DFT results

Ga2RhSr6 (space group P31m), V_Ga[0], 27-atom cell, from the pure elements
functional: HSE06 hybrid DFT
remark: doubtful: it includes the strain energy of another functional's geometry
formation energy: 1.15 eV

Ga3In2As4Sb (space group I-4m2), Li_i[0], 30-atom cell, from the pure elements
functional: MACE-MPA-0 (machine-learned potential)
formation energy: -0.22 eV

MgHg3ZnTe5 (space group Cm), neutral Hg vacancy (site 1 of 3), 30-atom cell, from the pure elements
functional: vdW-DF3-opt2
remark: doubtful: it includes the strain energy of another functional's geometry
formation energy: 1.14 eV

NbWS4 (space group P-6m2), V_W[0], 24-atom cell, from the pure elements
functional: PET-OMAD-S (machine-learned potential)
remark: doubtful: it includes the strain energy of another functional's geometry
formation energy: 6.23 eV